Simulation summary

| formula | case | method | remark | E_pot − E_pot(slab at rest, projectile at ∞) [eV] |
|---|---|---|---|---|
| fluorinated monoclinic HfO2(-111), with 18.3 F per nm² | one impact of a neutral 50 eV Xe atom, incident along the normal, aimed at a point 0.1 Å from the highest Hf atom, on a line that passes 0.54 Å from F 1.8 Å above the top and 0.10 Å from Hf at the top, slab at 0 K, at the moment of the greatest force on the projectile | PBEsol on r2SCAN geometries | not checked against measurements; one trajectory, not a mean | 18.17 |
| molybdenum (110) with 0.5 monolayer of adsorbed oxygen in threefold hollow sites, forming a (2×1) superstructure | one impact of a neutral 35 eV Ar atom, θin = 0°, aimed 0.1 Å from the topmost atom, here O, along a line 0.10 Å from O 1.1 Å above the top and 1.65 Å from Mo in the top level, surface at 0 K, at peak projectile force | RPBE on r2SCAN geometries | not checked against measurements; one trajectory, not a mean | 17.13 |
| a-SiO2 with 1.4 free OH/nm² | one impact of a neutral 35 eV Ar atom, 0 K slab, normal-incidence trajectory whose line lies 0.34 Å from O 0.6 Å under the top and 1.46 Å from Si 1.2 Å under the top, taken at the projectile's force maximum | DFT (r2SCAN) | not checked against measurements; one trajectory, not a mean; a learned potential made the glass | 11.61 |
| freestanding 1LG | one impact of a neutral 5 eV H atom, normal incidence, impact parameters 1.10 Å and 1.11 Å to two topmost C atoms, T = 0 K, at maximum force on the projectile | RPBE on r2SCAN geometries | not checked against measurements; one trajectory, not a mean | 3.52 |
| initially bare W(110), after adding 14.2 O per nm² | one impact of a neutral 15 eV Ar atom, incident along the normal, on a line that passes 1.43 Å from O 1.2 Å above the top and 1.75 Å from O 1.2 Å above the top, slab at 0 K, at the moment of the greatest force on the projectile | DFT (r2SCAN) | not checked against measurements; one trajectory, not a mean | 11.65 |
| rearranged amorphous Si3N4 with NH2 and NH groups | one impact of a neutral 5 eV H atom, incident along the normal, aimed at a point 0.1 Å from the highest Si atom, on a line that passes 0.60 Å from H 0.7 Å above the top and 0.66 Å from N at the top, slab at 0 K, at the moment of the greatest force on the projectile | DFT (r2SCAN) | not checked against measurements; one trajectory, not a mean; a learned potential made the glass | 2.15 |
| (111)-oriented Si slab with each top Si atom singly terminated by Cl | one impact of a neutral 25 eV Ar atom, θi = 0°, b = 1.72 Å from Cl at +2.1 Å and 1.72 Å from Si at 0 Å relative to the top, T_slab = 0 K, at max force on the projectile | PBEsol on r2SCAN geometries | not checked against measurements; one trajectory, not a mean | 12.03 |
| 1L-WS2 | one impact of a neutral 15 eV Ar atom, normal incidence, impact parameter 0.49 Å to a topmost S and 1.42 Å to W at 1.6 Å below the top, T = 0 K, at maximum force on the projectile | DFT (r2SCAN) | not checked against measurements; one trajectory, not a mean | 7.35 |
| initially clean Cu(111) carrying 9.1 Cl per square nanometre | one impact of a neutral 25 eV Ar atom, 0° incidence, aim 0.1 Å from the highest Cu atom, line of flight 1.83 Å from Cl at +1.6 Å and 1.97 Å from Cl at +1.6 Å relative to the top, T_slab = 0 K, at the peak of the force on the projectile | DFT (r2SCAN) | not checked against measurements; one trajectory, not a mean | 11.89 |
| Ge(100)-(2×1) surface with all dimers doubly occupied by Cl (one per dimer atom) | one impact of a neutral 25 eV Ar atom, normal incidence aimed 0.71 Å from one Ge and 1.29 Å from another, these lying 2.6 Å and 4.0 Å below the top respectively, slab at 0 K, at F_max on the projectile | DFT (r2SCAN) | not checked against measurements; one trajectory, not a mean | 17.67 |
| bare TiN(100) | one impact of a neutral 50 eV Ar atom, incident at 55° from the normal, on a line that passes 1.89 Å from N at the top and 1.72 Å from Ti 0.2 Å below the top, slab at 0 K, at the moment of the greatest force on the projectile | RPBE on r2SCAN geometries | not checked against measurements; one trajectory, not a mean | 16.06 |
| 1L-WSe2 | one impact of a neutral 5 eV H atom, incident along the normal, aimed at a point 0.1 Å from the highest W atom, on a line that passes 1.84 Å from Se at the top and 1.87 Å from Se at the top, slab at 0 K, at the moment of the greatest force on the projectile | DFT (r2SCAN) | not checked against measurements; one trajectory, not a mean | 4.94 |